DFT results

formula, system, functional, remark, "Y 3d binding-energy shift from gaseous YF3 (Fermi-level reference for the solid, vacuum-level reference for the gas) [eV]"
TiN(001)–monoclinic HfO2(010)–TiN(001) sandwich structure, added Y atom (bonded to 7 O at 2.10 to 2.67 Å and 1 N at 2.87 Å; 2.8 Å into the monoclinic HfO2(010) from the electrode's outer plane) at Y on Hf's site (2.8 Å into the monoclinic HfO2(010) from the electrode's outer plane) in a stack, r2SCAN ΔSCF, "atoms' shifts narrowly missed their lab check; one small model of the interface; the stack has a lower, rebuilt form; the oxide's binding energies are probably too high", -8.16